Calculated properties

Within r2SCAN, Mg5IrPt5Zn (Imm2) is found to have a bulk modulus of 148 GPa.
Ag2Cd2InV3O12 (Cc, monoclinic) was studied in r2SCAN, where its bulk modulus equals 97 GPa.
NiPd3AuHgAl3 (Amm2) was studied in r2SCAN, where its bulk modulus equals 144 GPa.
Within r2SCAN+rVV10, NaYMgGe2Se6 (P312, trigonal) is found to have a bulk modulus of 28 GPa.
NiTe3 (Pnnm, orthorhombic) was studied in r2SCAN+rVV10, where its bulk modulus equals 45 GPa.
Rb2BeSiS4 (C2/c, monoclinic) was studied in r2SCAN, where its bulk modulus equals 32 GPa.
Within r2SCAN, Ti7Pt2C6 (P-3m1, trigonal) is found to have a bulk modulus of 236 GPa.
Within r2SCAN, Nb22Se5S6 (C2/m) is found to have a bulk modulus of 95 GPa.
Within r2SCAN+rVV10, Mg3WN4 (Pm, monoclinic) is found to have a bulk modulus of 135 GPa.
NaZn3AlSe5 (P212121) was studied in r2SCAN+rVV10, where its bulk modulus equals 50 GPa.
Within r2SCAN, La10O10TeSe4 (P-3m1, trigonal) is found to have a bulk modulus of 95 GPa.
LiYb6Cu22 (Fm-3m, cubic) was studied in r2SCAN, where its bulk modulus equals 80 GPa.
NiPtP4 (Pna21, orthorhombic) was studied in r2SCAN, where its bulk modulus equals 169 GPa.
Within r2SCAN, K2SrAl4Si4 (I4/mmm, tetragonal) is found to have a bulk modulus of 32 GPa.
TiTaC (P-1, triclinic) was studied in PBEsol, where its bulk modulus equals 204 GPa.
SrYRh2 (Pmmn, orthorhombic) was studied in PBEsol, where its bulk modulus equals 43 GPa.
LiBaScS3 (Cmcm) was studied in r2SCAN, where its bulk modulus equals 58 GPa.
NaTaN2 (Pmmn, orthorhombic) was studied in r2SCAN+rVV10, where its bulk modulus equals 152 GPa.
HfVS3 (C2/m, monoclinic) was studied in r2SCAN, where its bulk modulus equals 60 GPa.
Y6ZrTe7 (R-3) was studied in r2SCAN+rVV10, where its bulk modulus equals 67 GPa.
Within r2SCAN, K2SrBr4 (Pbam, orthorhombic) is found to have a bulk modulus of 16 GPa.
Cs8HfMo6O24 (C2/m, monoclinic) was studied in r2SCAN, where its bulk modulus equals 25 GPa.
Within r2SCAN, Ti6N5 (P63/mcm, hexagonal) is found to have a bulk modulus of 240 GPa.
Within r2SCAN+rVV10, Cs2Ir2P2Cl (I4/mmm, tetragonal) is found to have a bulk modulus of 56 GPa.